DFT results

Task: estimate the r²SCAN+rVV10 result for P42/nmc-phase Hf₀.₅Zr₀.₅O₂ whose cation sites are 6.25% Ga and whose O sites are 1.56% vacant, the vacancies compensating the dopant (lattice-matched to the polar phase's (111) plane under 0% biaxial strain, own minimum-energy orientation, cation disorder from a single Hf₁₅Zr₁₅Ga₂O₆₃ SQS) (remark: the tetragonal cell is distorted, and is tetragonal only on average).
Answer: ECN(O) 3.1 and mean bond length around O 2.118 Å

Q: What does r²SCAN+rVV10 give for monoclinic (P21/c) Hf0.5Zr0.5O2 with Gd on 12.5% of the cation sites and compensating vacancies on 3.12% of the O sites (clamped to the polar phase's (001) plane at +2% biaxial strain, in its own lowest orientation, one quasi-random Hf14Zr14Gd4O62 cell)?
A: The ECN(O) is 3.3 and the mean bond length around O is 2.142 Å.

Q: What does r²SCAN+rVV10 give for HfO₂ in the orthorhombic Pbcn structure with 6.25% Ca and 6.25% Mo substitution on the cation sublattice (no applied stress, one SQS realization with cell contents Hf₂₈Ca₂Mo₂O₆₄)?
A: The ECN(O) is 2.7 and the mean bond length around O is 2.058 Å.

Task: estimate the r²SCAN+rVV10 result for P42/nmc-phase Hf₀.₅Zr₀.₅O₂ whose cation sites are 12.5% Sc and whose O sites are 3.12% vacant, the vacancies compensating the dopant (lattice-matched to the polar phase's (111) plane under -2% biaxial strain, own minimum-energy orientation, cation disorder from a single Hf₁₄Zr₁₄Sc₄O₆₂ SQS).
Answer: ECN(O) 3.5 and mean bond length around O 2.145 Å

Task: estimate the r²SCAN+rVV10 result for cubic rocksalt (B1) Zn₀.₆₇Mg₀.₃₃O doped with yttrium on 8.33% of the cation sites, charge-balanced by vacancies on 4.17% of the cation sites (no applied stress, one SQS realization with cell contents Zn₂₆Mg₁₆Y₄O₄₈).
Answer: ECN(O) 5.6 and mean bond length around O 2.129 Å

Task: estimate the r²SCAN+rVV10 result for the P21/c monoclinic phase of HfO₂ with La dopants on 12.5% of cation sites and Nb co-dopants on 12.5% (no applied stress, one SQS realization with cell contents Hf₂₄La₄Nb₄O₆₄).
Answer: ECN(O) 3.2 and mean bond length around O 2.129 Å

Task: estimate the r²SCAN+rVV10 result for polar orthorhombic (Pca21) HfO2 with Ca on 3.12% of the cation sites and Nb on 6.25% of the cation sites (stress-free, one quasi-random Hf29Nb2CaO64 cell).
Answer: ECN(O) 3.4 and mean bond length around O 2.125 Å

Q: What does r²SCAN+rVV10 give for P42/nmc-phase Hf₀.₅Zr₀.₅O₂ whose cation sites are 3.12% Ba and whose O sites are 1.56% vacant, the vacancies compensating the dopant (lattice-matched to the polar phase's (001) plane under +2% biaxial strain, own minimum-energy orientation, cation disorder from a single Zr₁₆Hf₁₅BaO₆₃ SQS) (remark: the tetragonal cell is distorted, and is tetragonal only on average)?
A: The ECN(O) is 3.1 and the mean bond length around O is 2.134 Å.

Q: What does r²SCAN+rVV10 give for Pca2₁ Hf₀.₅Zr₀.₅O₂ with 3.12% Mg on cation sites, compensated by vacancies on 1.56% of O sites ((001) film, -1% epitaxial strain, one Zr₁₆Hf₁₅MgO₆₃ SQS supercell)?
A: The ECN(O) is 3.4 and the mean bond length around O is 2.126 Å.

Task: estimate the r²SCAN+rVV10 result for Sc/Nb-codoped ZrO₂ in the antipolar Pbca phase, 6.25 cation% Sc and 6.25 cation% Nb (no applied stress, one SQS realization with cell contents Zr₂₈Sc₂Nb₂O₆₄).
Answer: ECN(O) 3.4 and mean bond length around O 2.138 Å

Task: estimate the r²SCAN+rVV10 result for monoclinic (P21/c) HfO2 with La on 6.25% of the cation sites, Si on 3.12% of the cation sites and compensating vacancies on 1.56% of the O sites (stress-free, one quasi-random Hf29La2SiO63 cell).
Answer: ECN(O) 3.2 and mean bond length around O 2.099 Å

Task: estimate the r²SCAN+rVV10 result for monoclinic (P21/c) Hf0.5Zr0.5O2 with Sc on 6.25% of the cation sites and compensating vacancies on 1.56% of the O sites (stress-free, one quasi-random Hf15Zr15Sc2O63 cell).
Answer: ECN(O) 3.4 and mean bond length around O 2.132 Å